Task: estimate the r2SCAN+U result for Ba2MnNbO6 in I4/mmm, #139.
Answer: mean Bader basin volume (Ba) 21.1 Å³, mean Bader basin volume (Mn) 8.1 Å³, mean Bader basin volume (Nb) 8.8 Å³ and mean Bader basin volume (O) 12.6 Å³

Q: What does r2SCAN+U+rVV10 give for KLiMnI4 in I-4?
A: The mean Bader basin volume (K) is 22.9 Å³, the mean Bader basin volume (Li) is 4.0 Å³, the mean Bader basin volume (Mn) is 17.8 Å³ and the mean Bader basin volume (I) is 54.9 Å³.

Q: What does DFT-r2SCAN give for Ca2LaS3 in Immm, #71?
A: The mean Bader basin volume (Ca) is 13.6 Å³, the mean Bader basin volume (La) is 22.1 Å³ and the mean Bader basin volume (S) is 31.4 Å³.

Q: What does DFT-r2SCAN give for Ba4Cu3Pd in Pmm2, #25?
A: The mean Bader basin volume (Ba) is 33.7 Å³, the mean Bader basin volume (Pd) is 33.8 Å³ and the mean Bader basin volume (Cu) is 30.2 Å³.

Task: estimate the DFT-r2SCAN result for KGdP4O12 in P21/c.
Answer: mean Bader basin volume (K) 21.4 Å³, mean Bader basin volume (Gd) 14.0 Å³, mean Bader basin volume (P) 2.9 Å³ and mean Bader basin volume (O) 15.9 Å³

Task: estimate the DFT-r2SCAN result for MgPt4Sc2Y in R-3m, #166.
Answer: mean Bader basin volume (Y) 14.1 Å³, mean Bader basin volume (Sc) 10.3 Å³, mean Bader basin volume (Mg) 5.3 Å³ and mean Bader basin volume (Pt) 26.6 Å³

Q: What does DFT-r2SCAN give for La8CoRh2Cu in P2/m?
A: The mean Bader basin volume (La) is 30.3 Å³, the mean Bader basin volume (Co) is 29.2 Å³, the mean Bader basin volume (Rh) is 35.3 Å³ and the mean Bader basin volume (Cu) is 34.4 Å³.

Task: estimate the DFT-r2SCAN result for Y2Au3Ga6 in P-62m.
Answer: mean Bader basin volume (Y) 16.5 Å³, mean Bader basin volume (Au) 26.8 Å³ and mean Bader basin volume (Ga) 17.1 Å³

Task: estimate the r2SCAN+rVV10 result for HfPu2Rb2Se6 in C2/m, #12.
Answer: mean Bader basin volume (Rb) 29.2 Å³, mean Bader basin volume (Pu) 21.6 Å³, mean Bader basin volume (Hf) 13.5 Å³ and mean Bader basin volume (Se) 37.4 Å³

Q: What does DFT-r2SCAN give for As4HfNi3PdTiZr in Pm, #6?
A: The mean Bader basin volume (Hf) is 13.4 Å³, the mean Bader basin volume (Zr) is 13.6 Å³, the mean Bader basin volume (Ti) is 10.2 Å³, the mean Bader basin volume (Ni) is 13.1 Å³, the mean Bader basin volume (Pd) is 17.7 Å³ and the mean Bader basin volume (As) is 20.4 Å³.

Task: estimate the DFT-r2SCAN result for AuCa4Pd in P4/mmm, #123.
Answer: mean Bader basin volume (Ca) 17.8 Å³, mean Bader basin volume (Pd) 52.7 Å³ and mean Bader basin volume (Au) 55.7 Å³

Task: estimate the DFT-r2SCAN result for Ca2RhRu3Si4 in P-4m2, #115.
Answer: mean Bader basin volume (Ca) 12.8 Å³, mean Bader basin volume (Ru) 20.5 Å³, mean Bader basin volume (Rh) 20.5 Å³ and mean Bader basin volume (Si) 15.1 Å³

Task: estimate the DFT-r2SCAN result for BiIn6Mg2 in C2/m, #12.
Answer: mean Bader basin volume (Mg) 9.2 Å³, mean Bader basin volume (In) 29.1 Å³ and mean Bader basin volume (Bi) 37.5 Å³

Task: estimate the DFT-r2SCAN result for Ca3Ga8Pd3 in C2/m, #12.
Answer: mean Bader basin volume (Ca) 13.4 Å³, mean Bader basin volume (Pd) 22.7 Å³ and mean Bader basin volume (Ga) 18.7 Å³

Task: estimate the DFT-r2SCAN result for RhTi3Zr2 in R-3m, #166.
Answer: mean Bader basin volume (Zr) 19.1 Å³, mean Bader basin volume (Ti) 14.9 Å³ and mean Bader basin volume (Rh) 27.1 Å³

Task: estimate the DFT-r2SCAN result for As2LaRhRu in I-4m2, #119.
Answer: mean Bader basin volume (La) 22.6 Å³, mean Bader basin volume (Ru) 17.5 Å³, mean Bader basin volume (Rh) 17.5 Å³ and mean Bader basin volume (As) 19.5 Å³

Task: estimate the r2SCAN+rVV10 result for AgAs2F12 in P-1, #2.
Answer: mean Bader basin volume (Ag) 14.9 Å³, mean Bader basin volume (As) 5.1 Å³ and mean Bader basin volume (F) 13.6 Å³

Q: What does DFT-r2SCAN give for La6AsO12 in R-3?
A: The mean Bader basin volume (La) is 19.0 Å³, the mean Bader basin volume (As) is 6.4 Å³ and the mean Bader basin volume (O) is 15.0 Å³.

Q: What does r2SCAN+rVV10 give for Ge3O9Sb2 in P6_3/m, #176?
A: The mean Bader basin volume (Ge) is 7.9 Å³, the mean Bader basin volume (Sb) is 18.7 Å³ and the mean Bader basin volume (O) is 15.8 Å³.

Task: estimate the DFT-r2SCAN result for La3Rh4Ga4 in C2/m.
Answer: mean Bader basin volume (La) 22.2 Å³, mean Bader basin volume (Rh) 23.6 Å³ and mean Bader basin volume (Ga) 17.3 Å³

Q: What does r2SCAN+rVV10 give for Ba4Sb4Sn in P4_2/nmc, #137?
A: The mean Bader basin volume (Ba) is 31.4 Å³, the mean Bader basin volume (Sn) is 25.4 Å³ and the mean Bader basin volume (Sb) is 54.7 Å³.

Q: What does DFT-r2SCAN give for Rh5Sc2Si2Zn in P4/mbm, #127?
A: The mean Bader basin volume (Sc) is 10.4 Å³, the mean Bader basin volume (Rh) is 19.1 Å³, the mean Bader basin volume (Zn) is 12.6 Å³ and the mean Bader basin volume (Si) is 9.9 Å³.

Task: estimate the DFT-r2SCAN result for Al2BaIr2 in P4/nmm, #129.
Answer: mean Bader basin volume (Ba) 23.1 Å³, mean Bader basin volume (Ir) 31.3 Å³ and mean Bader basin volume (Al) 7.4 Å³

Q: What does r2SCAN+rVV10 give for C14H15BrO3 in P21?
A: The mean Bader basin volume (C) is 9.0 Å³, the mean Bader basin volume (H) is 6.5 Å³, the mean Bader basin volume (O) is 16.9 Å³ and the mean Bader basin volume (Br) is 35.3 Å³.

Q: What does r2SCAN+rVV10 give for BiBr6Cs2Ga in I4/m, #87?
A: The mean Bader basin volume (Cs) is 42.1 Å³, the mean Bader basin volume (Bi) is 22.0 Å³, the mean Bader basin volume (Ga) is 19.4 Å³ and the mean Bader basin volume (Br) is 40.7 Å³.

Task: estimate the DFT-r2SCAN result for Ge4La2PdRh in Amm2, #38.
Answer: mean Bader basin volume (La) 22.3 Å³, mean Bader basin volume (Rh) 20.1 Å³, mean Bader basin volume (Pd) 20.2 Å³ and mean Bader basin volume (Ge) 20.5 Å³

Task: estimate the r2SCAN+rVV10 result for RbPaCl5 in C2/c.
Answer: mean Bader basin volume (Rb) 29.1 Å³, mean Bader basin volume (Pa) 19.9 Å³ and mean Bader basin volume (Cl) 34.1 Å³

Task: estimate the DFT-r2SCAN result for La3NiCu in C2/m.
Answer: mean Bader basin volume (La) 28.6 Å³, mean Bader basin volume (Ni) 23.7 Å³ and mean Bader basin volume (Cu) 25.8 Å³

Q: What does r2SCAN+rVV10 give for C12H12N2O8S in P-1, #2?
A: The mean Bader basin volume (C) is 9.1 Å³, the mean Bader basin volume (H) is 4.1 Å³, the mean Bader basin volume (O) is 17.0 Å³, the mean Bader basin volume (N) is 12.8 Å³ and the mean Bader basin volume (S) is 3.6 Å³.

Q: What does DFT-r2SCAN give for LiSb3O4I2 in Amm2?
A: The mean Bader basin volume (Li) is 4.0 Å³, the mean Bader basin volume (Sb) is 18.1 Å³, the mean Bader basin volume (O) is 14.0 Å³ and the mean Bader basin volume (I) is 40.3 Å³.

Task: estimate the r2SCAN+rVV10 result for Ag2PdBr4 in Cmce.
Answer: mean Bader basin volume (Ag) 20.0 Å³, mean Bader basin volume (Pd) 18.6 Å³ and mean Bader basin volume (Br) 30.3 Å³

Task: estimate the DFT-r2SCAN result for SbTi6V in Amm2, #38.
Answer: mean Bader basin volume (Ti) 15.0 Å³, mean Bader basin volume (V) 21.2 Å³ and mean Bader basin volume (Sb) 28.9 Å³